When monoclinic TaSe₃ (P2₁/m, no. 11) is calculated with r²SCAN+rVV10, the resistivity times mean free path along worst axis is 514 ×10⁻¹⁶ Ω m².
When ScZr2P2 (P4/mbm) is calculated with r2SCAN meta-GGA, the resistivity times mean free path along worst axis is 60.8 ×10⁻¹⁶ Ω m².
When monoclinic Zn₂Au₈Ti (C2/m, no. 12) is calculated with r2SCAN meta-GGA, the resistivity times mean free path along worst axis is 28.1 ×10⁻¹⁶ Ω m².
When BaLaGe (P4/nmm) is calculated with r2SCAN meta-GGA, the resistivity times mean free path along worst axis is 825 ×10⁻¹⁶ Ω m².
When Ba2LaTe3 (P-3m1) is calculated with r²SCAN+rVV10, the resistivity times mean free path along worst axis is 129 ×10⁻¹⁶ Ω m².
We ran r2SCAN meta-GGA on rhombohedral Ru₃NiY₂ (R-3m, no. 166) and found that its resistivity times mean free path along worst axis is 79.7 ×10⁻¹⁶ Ω m².
When MgPd6Au5 (Cmmm) is calculated with r2SCAN meta-GGA, the resistivity times mean free path along worst axis is 16.0 ×10⁻¹⁶ Ω m².
We ran r2SCAN meta-GGA on AuSb (P63/mmc) and found that its resistivity times mean free path along worst axis is 10.2 ×10⁻¹⁶ Ω m².